Task: estimate the DFT-r2SCAN result for Nb5Te4 [I4/m] (+1.12% shear strain between [001] and [100]).
Answer: mean nearest-neighbour distance 2.806 Å, smallest first-neighbour distance of tellurium 2.789 Å and maximum first-shell bond length around tellurium 3.019 Å

Task: estimate the DFT-HSE06 result for In2CS [I-42d] (+4.5% uniaxial strain along [110], other dimensions held).
Answer: mean nearest-neighbour distance 2.301 Å, smallest first-neighbour distance of indium 2.190 Å and maximum first-shell bond length around indium 2.204 Å